Calculated properties

DFT (r2SCAN) run on TlCuZrSe3 (space group Cmcm) finished: B/G ratio = 1.78, vl = 3.22 km/s, transverse wave speed cT = 1.83 km/s, average sound velocity = 2.03 km/s, ΘD = 209 K, κ_min = 0.46 W/(m K)
DFT (r2SCAN) run on Na3Cd2PtO6 (space group C2/m, #12) finished: intraband plasma frequency = 1.27 eV, RMS Fermi velocity = 1.38 ×10⁵ m/s, ρ·λ = 46.5 ×10⁻¹⁶ Ω m², lowest plasma frequency ωp = 0.89 eV, largest principal plasma frequency = 1.45 eV, ρ × λ (best axis) = 38.4 ×10⁻¹⁶ Ω m²
r2SCAN+rVV10 shifted to the HSE06 gap run on La2Se3 (space group R-3c, #167) finished: optical absorption edge at 1 μm⁻¹ (direct transitions only) = 3.22 eV, calculated excess of the optical onset over the energy gap = 0.11 eV, optical absorption edge at 10 μm⁻¹ (direct transitions only) = 3.34 eV, α_dir(589 nm) = 0.00 per μm, theoretical maximum power conversion efficiency of a 0.5 μm thick solar cell from direct absorption = 2.6 %
DFT (r2SCAN) run on KC3O5N4H (space group P-1, #2) finished: density of states effective mass for electrons = 13 m0, conduction band effective density of states Nc at 300 K = 1.1e+21 per cm³, energy offset of the second conduction band from the first = 0.01 eV, valence-band density-of-states effective mass = 21 m0, 300 K effective density of valence-band states NV = 2.4e+21 per cm³, energy separation between the two highest valence bands = 0.03 eV
r2SCAN+rVV10 run on Rb2LaScS4 (space group P2/m, #10) finished: rubidium 4p occupation number per atom = 6.0, occupied Rb 4p band center relative to the valence band maximum = -10.27 eV, lanthanum 5d occupation number per atom = 1.8, lanthanum 4f occupation number per atom = 0.2, occupied La 4f band center relative to the valence band maximum = -0.85 eV, scandium 3d occupation number per atom = 1.5
hybrid DFT (HSE06) run on Rb2VBr4 (space group I4/mmm) finished: calculated energy band gap = 3.8 eV
DFT (r2SCAN) run on NdMgSi2 (space group I41/amd, #141) finished: interband imaginary permittivity ε″ at 3 eV = 19, interband imaginary permittivity ε″ at 5 eV = 7.9
DFT (r2SCAN) run on ScNi2B2 (space group C2/c, #15) finished: average Bader charge of Sc = 1.69 e, average Bader charge of Ni = -0.34 e, average Bader charge of B = -0.51 e